Simulation summary

2D heterostructure HfS₂/SbI₃ by HSE06 with r2SCAN's spin-orbit shift → theoretical energy gap of SbI₃ 2.42 eV, theoretical energy gap of HfS₂ 2.01 eV